DFT results

According to r2SCAN, an In atom (bonded to 6 O; 3.13 Å from the defect) at interstitial H (charge -1; as a hydroxyl; nearest metals Zn at 2.4 Å, Zn at 2.6 Å, Ga at 2.7 Å, In at 2.7 Å and In at 3.0 Å) in amorphous In-Ga-Zn-O (In:Ga:Zn = 3:2:1) (remark: such values missed their lab check, which had only other elements; a learned potential made the glass; metals trap two of the electrons, and in HSE06 such forms are almost never as stable as charge +1; includes a lasting rearrangement of the glass) has an indium-115 quadrupolar coupling C_Q of 212 MHz and an electric field gradient asymmetry parameter of 0.34.
According to LAK on r2SCAN geometries, an In atom (bonded to 6 O; to 7 O without the defect; 3.69 Å from the defect) at an O vacancy holding one H (charge +1; as H on metal; the missing O was bonded to 1 In and 2 Zn; nearest metals Zn at 1.8 Å, Zn at 1.9 Å, In at 2.0 Å, In at 3.2 Å and In at 3.7 Å) in amorphous In-Zn mixed oxide with a molar In-to-Zn ratio of 5:1 (remark: such values missed their lab check, which had only other elements; a learned potential made the glass; the sign means little, as η is near 1) has an indium-115 quadrupolar coupling C_Q of -242 MHz.
According to r2SCAN, an In atom (bonded to 6 O at 2.12 to 2.47 Å) in amorphous In-Zn mixed oxide with a molar In-to-Zn ratio of 2:1 (melt-quench model no. 8, without defects) (remark: such values missed their lab check, which had only other elements; a learned potential made the glass) has an indium-115 quadrupolar coupling C_Q of 282 MHz and an electric field gradient asymmetry parameter of 0.55.
According to LAK on r2SCAN geometries, an In atom (bonded to 5 O; 3.98 Å from the defect) at an O vacancy (charge 0; the missing O was bonded to 3 In and 1 Ga; nearest metals In at 1.7 Å, In at 2.3 Å, Ga at 2.5 Å, Ga at 2.8 Å and In at 2.8 Å) in amorphous In-Ga-Zn-O (In:Ga:Zn = 2:3:1) (remark: such values missed their lab check, which had only other elements; a learned potential made the glass) has an indium-115 quadrupolar coupling C_Q of 183 MHz.
According to r2SCAN, an In atom (bonded to 6 O at 2.08 to 2.30 Å) in amorphous In-Ga mixed oxide with a molar In-to-Ga ratio of 1:1 (melt-quench model no. 6, without defects) (remark: such values missed their lab check, which had only other elements; a learned potential made the glass) has an indium-115 quadrupolar coupling C_Q of 262 MHz and an electric field gradient asymmetry parameter of 0.64.
According to r2SCAN, an In atom (bonded to 5 O at 2.12 to 2.21 Å) in amorphous In-Ga mixed oxide with a molar In-to-Ga ratio of 2:1 (melt-quench model no. 6, without defects) (remark: such values missed their lab check, which had only other elements; a learned potential made the glass) has an indium-115 quadrupolar coupling C_Q of 372 MHz and an electric field gradient asymmetry parameter of 0.21.
According to LAK on r2SCAN geometries, an In atom (bonded to 6 O; 3.95 Å from the defect) at an O vacancy (charge 0; the missing O was bonded to 2 In and 1 Ga; nearest metals In at 1.4 Å, Ga at 1.8 Å, In at 2.9 Å, In at 3.3 Å and Zn at 3.5 Å) in amorphous In-Ga-Zn-O (In:Ga:Zn = 3:1:1) (remark: such values missed their lab check, which had only other elements; a learned potential made the glass; includes a lasting rearrangement of the glass) has an indium-115 quadrupolar coupling C_Q of 137 MHz.
According to r2SCAN, an In atom (bonded to 6 O; 2.70 Å from the defect) at an O vacancy holding one H (charge -1; as H on metal; the missing O was bonded to 1 In and 2 Ga; nearest metals Ga at 1.5 Å, In at 1.6 Å, Ga at 2.3 Å, Ga at 3.3 Å and In at 3.4 Å) in amorphous In-Ga oxide (In:Ga = 1:2) (remark: such values missed their lab check, which had only other elements; a learned potential made the glass; metals trap two of the electrons, and in HSE06 such forms are almost never as stable as charge +1) has an indium-115 quadrupolar coupling C_Q of -203 MHz and an electric field gradient asymmetry parameter of 0.76.
At the LAK on r2SCAN geometries level, an In atom (bonded to 6 O; 3.98 Å from the defect) at an O vacancy (charge +2; the missing O was bonded to 4 In; nearest metals In at 2.2 Å, In at 2.3 Å, In at 2.4 Å, In at 2.8 Å and Zn at 3.2 Å) in amorphous In-Zn oxide (In:Zn = 1:1) (remark: such values missed their lab check, which had only other elements; a learned potential made the glass) shows an indium-115 quadrupolar coupling C_Q of -95 MHz.
According to r2SCAN, an In atom (bonded to 4 O at 2.06 to 2.15 Å) in amorphous In-Ga-Zn-O (In:Ga:Zn = 10:1:1) (melt-quench model no. 6, without defects) (remark: such values missed their lab check, which had only other elements; a learned potential made the glass) has an indium-115 quadrupolar coupling C_Q of 308 MHz and an electric field gradient asymmetry parameter of 0.36.
At the LAK on r2SCAN geometries level, an In atom (bonded to 5 O; to 6 O without the defect; 2.37 Å from the defect) at an O vacancy (charge 0; the missing O was bonded to 3 In and 1 Ga; nearest metals In at 1.5 Å, In at 2.4 Å, Ga at 2.5 Å, In at 2.6 Å and In at 2.8 Å) in amorphous In-Ga mixed oxide with a molar In-to-Ga ratio of 3:1 (remark: such values missed their lab check, which had only other elements; a learned potential made the glass; it may ionize in a larger cell; includes a lasting rearrangement of the glass) shows an indium-115 quadrupolar coupling C_Q of 208 MHz.
At the LAK on r2SCAN geometries level, an In atom (neighbours O at 2.16, 2.25, 2.31, 2.33 and 2.34 Å; H at 1.87 Å; nearest metal Zn at 2.88 Å; 1.87 Å from the defect) at an O vacancy holding one H (charge -1; as H on metal; the missing O was bonded to 1 In, 1 Ga and 1 Zn; nearest metals Ga at 1.8 Å, Zn at 1.9 Å, Zn at 2.5 Å, In at 2.7 Å and Ga at 3.6 Å) in amorphous In-Ga-Zn oxide (In:Ga:Zn = 2:1:2) (remark: such values missed their lab check, which had only other elements; a learned potential made the glass; it may ionize in a larger cell; metals trap two of the electrons, and in HSE06 such forms are almost never as stable as charge +1) shows an indium-115 quadrupolar coupling C_Q of -156 MHz and an electric field gradient asymmetry parameter of 0.39.
According to r2SCAN, an In atom (with a share of the trapped electrons; neighbours O at 2.15, 2.23, 2.26, 2.29 and 2.33 Å; nearest metal In at 3.05 Å; 2.22 Å from the defect) at an O vacancy holding one H (charge -1; as H on metal; the missing O was bonded to 4 In; nearest metals In at 1.9 Å, In at 2.2 Å, In at 2.4 Å, In at 2.4 Å and In at 3.4 Å) in a-In2O3 (remark: such values missed their lab check, which had only other elements; a learned potential made the glass; it may ionize in a larger cell; metals trap two of the electrons, and in HSE06 such forms are almost never as stable as charge +1; includes a lasting rearrangement of the glass; the sign means little, as η is near 1) has an indium-115 quadrupolar coupling C_Q of 141 MHz and an electric field gradient asymmetry parameter of 0.91.
According to r2SCAN, an In atom (bonded to 5 O; 2.51 Å from the defect) (the lower in coupling of 2 such) at interstitial H (charge -1; as H on metal; nearest metals In at 1.9 Å, In at 2.5 Å, In at 2.5 Å, Zn at 2.5 Å and Ga at 2.7 Å) in amorphous In-Ga-Zn oxide (In:Ga:Zn = 2:1:3) (remark: such values missed their lab check, which had only other elements; a learned potential made the glass; usually not the lowest form at this charge; the sign means little, as η is near 1) has an indium-115 quadrupolar coupling C_Q of -103 MHz and an electric field gradient asymmetry parameter of 0.90.
At the LAK on r2SCAN geometries level, an In atom (bonded to 6 O; 3.85 Å from the defect) at an O vacancy with one H 3.6 Å away (charge -1; as H on metal; the missing O was bonded to 3 In and 1 Ga; the metals nearest to the vacant site are Zn at 1.5 Å, Ga at 1.6 Å, In at 2.5 Å, Zn at 2.8 Å and Zn at 3.5 Å) in amorphous In-Ga-Zn-O (In:Ga:Zn = 3:1:2) (remark: such values missed their lab check, which had only other elements; a learned potential made the glass; it may ionize in a larger cell; metals trap two of the electrons, and in HSE06 such forms are almost never as stable as charge +1) shows an indium-115 quadrupolar coupling C_Q of -247 MHz.
According to r2SCAN, an In atom (with a share of the trapped electrons; neighbours O at 2.04, 2.20, 2.23 and 2.37 Å; nearest metal Zn at 2.94 Å; 2.05 Å from the defect) at an O vacancy holding one H (charge -1; as H on metal; the missing O was bonded to 3 In and 1 Zn; nearest metals In at 1.7 Å, Zn at 1.7 Å, In at 2.1 Å, In at 2.5 Å and Ga at 3.6 Å) in a-InGaZnO4 (remark: such values missed their lab check, which had only other elements; a learned potential made the glass; it may ionize in a larger cell; metals trap two of the electrons, and in HSE06 such forms are almost never as stable as charge +1) has an indium-115 quadrupolar coupling C_Q of -276 MHz and an electric field gradient asymmetry parameter of 0.30.